[r2SCAN] V6C3B (space group R3): volume = 10.4 Å³ per atom